1. gaseous LaBr, name: lanthanum monobromide: ωB97M-V//ωB97X-D3(BJ) (remark: a ground state's spin is unsure; spin-contaminated; not a one-electron transition, so may not be a spectrum's first strong band) La 6s character of the orbital vacated on vertical ionization 71 %, La 5d character of the orbital vacated on vertical ionization 24 %, vacated-MO fraction outside the free atoms' occupied AO shells (vertical ionization) 5 %, root-mean-square (RMS) radius of the orbital from which the electron is removed in vertical ionization 2.3 Å